First-principles data

SevenNet-0 (machine-learned potential) predicts that ordered Sc0.75In0.25N (C2/m) ((001) in-plane biaxial strain of -1%) has a strain energy of 2.660 meV/atom and a mean in-plane normal stress in the tension-positive convention of -3.648 GPa.
PBE gives CuPt-type In0.5Ga0.5As ((0001) in-plane biaxial strain of +0.8%) a strain energy of 1.127 meV/atom and a mean in-plane normal stress in the tension-positive convention of 0.898 GPa.
MACE-MPA-0 (machine-learned potential) gives PtPdSi (P3m1) (shear strain of +1.5% between the [1-100] and [0001] directions) a strain energy of 0.857 meV/atom and a σ_shear of 1.186 GPa.
LDA gives ordered ZnS0.5Se0.5 (P3m1) (+2% biaxial strain parallel to (0001), zero out-of-plane strain) a strain energy of 8.627 meV/atom and a mean in-plane normal stress in the tension-positive convention of 3.207 GPa.